r2SCAN+rVV10 predicts that a Ti atom (in Cl3Ti; bonded to 3 Cl, and to 3 Si and 4 Ni of the surface) of reacted TiCl4 (split into Cl3Ti (on Ni and Si) and Cl (on Si)) on bare NiSi(010), in the setting Pnma, whose b is the shortest axis (coverage 0.89 per nm²) (remark: the thin slab distorts; the surface is metastable, as it has a lower form; other products may be lower) has a shortest bond length Ti-Cl of 2.32 Å, a longest bond length Ti-Cl of 2.56 Å, a shortest bond length Ti-Si (to the surface) of 2.52 Å, a longest bond length Ti-Si (to the surface) of 2.87 Å, a shortest bond length Ti-Ni (to the surface) of 2.70 Å and a longest bond length Ti-Ni (to the surface) of 2.86 Å.

r2SCAN+rVV10 predicts that a Ti atom (in Cl3Ti; bonded to 3 Cl, and to 3 Rh of the surface) of the adsorbed product of the step TiCl4 → TiCl3* + Cl* on pristine rhodium (111) substrate (coverage 1.01 per nm²) (remark: the product may have lower forms) has a shortest bond length Ti-Cl of 2.22 Å, a longest bond length Ti-Cl of 2.33 Å, a shortest bond length Ti-Rh (to the surface) of 2.27 Å, a longest bond length Ti-Rh (to the surface) of 2.87 Å and a height above the adsorbate-free surface's top heavy atom of 2.1 Å.